the gas-phase protolysis TiCpCl3 + N2H4 → Ti(NH2NH)Cl3 + CpH was studied in PBE0-D3(BJ)//ωB97X-D3(BJ) (remark: the same calculation in ωB97M-V missed its lab check on activation energies), where its activation enthalpy at 298 K (from separated reactants, singlet path) equals 77.0 kJ/mol.
Within r²SCAN-D4//ωB97X-D3(BJ), the reaction of RhH(PF3)4 with HCl to form RhCl(PF3)4 and H2 in the gas phase (remark: the same calculation in ωB97M-V missed its lab check on activation energies) is found to have an activation enthalpy at 298 K (from separated reactants, singlet path) of 123.5 kJ/mol.
Within ωB97M-V//ωB97X-D3(BJ), the gas-phase protolysis Ta(CH3)2Cl2I + HI → Ta(CH3)Cl2I2 + CH4 (remark: this method missed its lab check on activation energies) is found to have an activation enthalpy at 298 K (from separated reactants, singlet path) of 41.4 kJ/mol.
the gas-phase oxidative addition CuI + CH4 → CuH(CH3)I was studied in r²SCAN-D4//ωB97X-D3(BJ) (remark: the same calculation in ωB97M-V missed its lab check on activation energies), where its activation enthalpy at 298 K (from separated reactants, triplet path) equals 276.2 kJ/mol.
Within PW6B95-D3(BJ)//ωB97X-D3(BJ), the gas-phase exchange reaction between Si(CH$_{3}$)$_{3}$N(CH$_{3}$)$_{2}$ and GeH$_{4}$ to form SiH(CH$_{3}$)$_{3}$ + GeH$_{3}$N(CH$_{3}$)$_{2}$ (remark: not checked against measurements) is found to have an activation enthalpy at 298 K (from separated reactants, singlet path) of 159.7 kJ/mol.
Within PBE0-D3(BJ)//ωB97X-D3(BJ), the gas-phase protolysis Ni(CH2CHCH2)Cp + HBr → NiCpBr + CH3CHCH2 (remark: the same calculation in ωB97M-V missed its lab check on activation energies) is found to have an activation enthalpy at 298 K (from separated reactants, singlet path) of 44.2 kJ/mol.
ligand exchange between RhCl3 and SiH3N(CH3)2 to give Rh(N(CH3)2)Cl2 and SiH3Cl in the gas phase was studied in ωB97M-V//ωB97X-D3(BJ) (remark: not checked against measurements; a ground state's spin is unsure), where its activation enthalpy at 298 K (from separated reactants, triplet path) equals -61.8 kJ/mol.
the gas-phase addition Mo((CH3)3CN)2Cl2 + H2 → MoH((CH3)3CNH)((CH3)3CN)Cl2 was studied in PW6B95-D3(BJ)//ωB97X-D3(BJ) (remark: not checked against measurements), where its activation enthalpy at 298 K (from separated reactants, singlet path) equals 147.0 kJ/mol.
Within CCSD(T)//ωB97X-D3(BJ), the oxidative addition IrCl3(g) + CH3OH(g) → IrH(CH3O)Cl3(g) (remark: the same calculation in ωB97M-V missed its lab check on activation energies; strong spin-orbit coupling is left out; its basis overbinds saddles with such heavy atoms, so the barrier is probably too low) is found to have an activation enthalpy at 298 K (from separated reactants, triplet path) of 44.2 kJ/mol.
the gas-phase abstraction Ru(chd)(CO)3 + O → Ru(cyclo[CH2CHCHCHCHCH])(CO)3 + OH (chd: 1,3-cyclohexadiene) was studied in r²SCAN-D4//ωB97X-D3(BJ) (remark: the same calculation in ωB97M-V missed its lab check on activation energies; the saddle lies below the separated products; a far lower saddle may exist), where its activation enthalpy at 298 K (from separated reactants, triplet path) equals -142.3 kJ/mol.
Within CCSD(T)//ωB97X-D3(BJ), the gas-phase formation of TaH$_{3}$F$_{2}$ and HF from TaH$_{2}$F$_{3}$ and H$_{2}$ by protonolysis (remark: the same calculation in ωB97M-V missed its lab check on activation energies; the saddle lies below the separated products; its basis overbinds saddles with such heavy atoms, so the barrier is probably too low) is found to have an activation enthalpy at 298 K (from separated reactants, singlet path) of 136.5 kJ/mol.
the gas-phase ligand exchange SiBr4 + SiH2I2 → SiBr3I + SiH2BrI was studied in ωB97M-V//ωB97X-D3(BJ) (remark: not checked against measurements), where its activation enthalpy at 298 K (from separated reactants, singlet path) equals 176.0 kJ/mol.
Within ωB97M-V//ωB97X-D3(BJ), the gas-phase protolysis Pt(MeCp)(CH3)3 + CH3CH2OH → Pt(CH3CH2O)(MeCp)(CH3)2 + CH4 (remark: this method missed its lab check on activation energies) is found to have an activation enthalpy at 298 K (from separated reactants, singlet path) of 177.1 kJ/mol.
the gas-phase oxidative addition Rh(EtCp)(CO) + H2O → RhH(EtCp)(OH)(CO) was studied in r²SCAN-D4//ωB97X-D3(BJ) (remark: the same calculation in ωB97M-V missed its lab check on activation energies), where its activation enthalpy at 298 K (from separated reactants, singlet path) equals -16.2 kJ/mol.
the gas-phase protolysis Ni(CH2CHCH2)Cp + CH3C(O)OH → Ni(CH2CHCH2)(CH3C(O)O) + CpH was studied in PW6B95-D3(BJ)//ωB97X-D3(BJ) (remark: the same calculation in ωB97M-V missed its lab check on activation energies; part of the path wasn't followed, so the barrier may be higher), where its activation enthalpy at 298 K (from separated reactants, singlet path) equals 66.8 kJ/mol.
Within r²SCAN-D4//ωB97X-D3(BJ), the homogeneous gas reaction Hf(CH$_{3}$O)$_{4}$ + CH$_{3}$ → Hf(CH$_{3}$O)$_{3}$(HCHO) + CH$_{4}$ (abstraction route) (remark: the same calculation in ωB97M-V missed its lab check on activation energies) is found to have an activation enthalpy at 298 K (from separated reactants, doublet path) of 23.6 kJ/mol.
the gas-phase oxidative addition of N$_{2}$H$_{4}$ to Rh(Me-amd)(CO)$_{2}$, giving Rh(Me-amd)(NH$_{2}$)$_{2}$(CO)$_{2}$ (Me-amd: N,N'-dimethylacetamidinate) was studied in r²SCAN-D4//ωB97X-D3(BJ) (remark: the same calculation in ωB97M-V missed its lab check on activation energies; spin-contaminated), where its activation enthalpy at 298 K (from separated reactants, singlet path) equals 155.5 kJ/mol.
the vapor-phase ligand metathesis of SnH$_{2}$Cl$_{2}$ with SiH$_{4}$ giving SnH$_{3}$Cl and SiH$_{3}$Cl was studied in PW6B95-D3(BJ)//ωB97X-D3(BJ) (remark: not checked against measurements), where its activation enthalpy at 298 K (from separated reactants, singlet path) equals 125.5 kJ/mol.
the gas-phase protolysis SiH2Cl2 + HBr → SiHBrCl2 + H2 was studied in ωB97M-V//ωB97X-D3(BJ) (remark: this method missed its lab check on activation energies), where its activation enthalpy at 298 K (from separated reactants, singlet path) equals 151.9 kJ/mol.
Within PW6B95-D3(BJ)//ωB97X-D3(BJ), the gas-phase protolysis TaH3Cp2 + HCl → TaH3CpCl + CpH (remark: the same calculation in ωB97M-V missed its lab check on activation energies) is found to have an activation enthalpy at 298 K (from separated reactants, singlet path) of 153.9 kJ/mol.
Within PW6B95-D3(BJ)//ωB97X-D3(BJ), the gas-phase silylation SnCl2 + Si2Cl6 → Sn(SiCl3)Cl + SiCl4 (remark: not checked against measurements) is found to have an activation enthalpy at 298 K (from separated reactants, singlet path) of 108.1 kJ/mol.
Within r²SCAN-D4//ωB97X-D3(BJ), the gas-phase abstraction Nb(CH3)3Cl2 + CH3 → Nb(CH2)(CH3)2Cl2 + CH4 (remark: the same calculation in ωB97M-V missed its lab check on activation energies) is found to have an activation enthalpy at 298 K (from separated reactants, doublet path) of 15.1 kJ/mol.
the gas-phase protolysis Ta(CH3)3Cl2 + HI → Ta(CH3)3ClI + HCl was studied in PW6B95-D3(BJ)//ωB97X-D3(BJ) (remark: the same calculation in ωB97M-V missed its lab check on activation energies), where its activation enthalpy at 298 K (from separated reactants, singlet path) equals 54.8 kJ/mol.
Within PW6B95-D3(BJ)//ωB97X-D3(BJ), the vapor-phase ligand metathesis of GeH(CH$_{3}$)$_{3}$ with Al(CH$_{3}$)$_{3}$ giving Ge(CH$_{3}$)$_{4}$ and AlH(CH$_{3}$)$_{2}$ (remark: not checked against measurements) is found to have an activation enthalpy at 298 K (from separated reactants, singlet path) of 87.8 kJ/mol.